Computed values

We ran r2SCAN+SOC on a (10-10) slab of tantalum ruthenium nitride Ta2RuN3 (P-62m, No. 189) (4.4 Å thin film) and found that its DOS within ~0.2 eV of EF is 0.960 states/eV per atom.
When the silver aluminum gallium sulfide Ag3Al2GaS6 (P31m, No. 157) is calculated with HSE, the calculated band gap is 2.5 eV.
When a neutral S vacancy (site 1 of 2) in TiS2I2 (C2/m) (30-atom cell, from the pure elements) is calculated with vdW-DF-cx (remark: doubtful: it includes the strain energy of another functional's geometry), the formation enthalpy is 0.5 eV.
When BaSbO3 (R-3) is calculated with GGA-PBEsol (remark: doubtful), the harmonic mean of the directional hole effective masses is 0.622 mₑ.
We ran HSE on a (001) slab of vanadium silver sulfide V4AgS8 (I-4m2, No. 119) (4.8 Å thin film) (remark: doubtful) and found that its ionization potential (IP) is 6.0 eV.
We ran r²SCAN on a neutral platinum-on-gallium antisite defect (site 2 of 3) in Ba-Pt-Pd-Ga compound Ba2Pt3PdGa4 (C222, No. 21) (relative to the pure elements, supercell of 30 atoms) and found that its formation enthalpy is 0.5 eV.
We ran MS2 on silicon-site antimony (site 2 of 2) in barium strontium magnesium silicide BaSrMg2Si2 (P4mm, No. 99) (1 out of 16) (remark: doubtful: it includes the strain energy of another functional's geometry) and found that its substitutional energy is -1.1 eV.
When the platinum telluride Pt5Te (C2/m, No. 12) is calculated with vdW-DF3-opt2, the calculated band gap is 0.0 eV.